First-principles data

Formula, Case, Theory, Remark, Result
otherwise H-terminated Ge(001)-(2×1), "reaction Ge2H6(g) → Ge2H5* + H* (dissociative adsorption; Ge2H5 goes to the Ge atom and H to the Sn atom) at the two atoms of one dimer (bare Ge and bare Sn), 2.56 nm² slab cell", r2SCAN+rVV10, not checked against measurements, ΔE_ads before reaction (negative if bound) -0.57 eV; energy change on going from the separated reactants to the product -1.50 eV
"HNMe2 adsorbed on bare tetragonal SrTiO3(001), TiO2-ended", "intact molecule, surface coverage 0.83 nm^-2", RPBE-D3//r2SCAN+rVV10, the real surface's reconstruction is left out, E_ads (negative for stable adsorption) -1.39 eV
gas-phase dissociative electron attachment e⁻ + YH(tBu)2 → YH(tBu)⁻ (rearranged) + tBu, -, ωB97M-V//ωB97X-D3(BJ), not checked against measurements, reaction threshold energy from thermochemistry at 0 K 1.76 eV
amorphous In-Ga-Zn-O (In:Ga:Zn = 2:3:1), "O atom (bonded to 1 In and 2 Ga; 2.42 Å from the defect) at interstitial H (charge -1; as H on metal; nearest metals Zn at 1.7 Å, Ga at 2.0 Å, In at 2.2 Å, In at 2.3 Å and Zn at 2.9 Å)", HSE06 on r2SCAN geometries, such values missed their lab check; a learned potential made the glass; usually not the lowest form at this charge, C_Q(¹⁷O) 4.82 MHz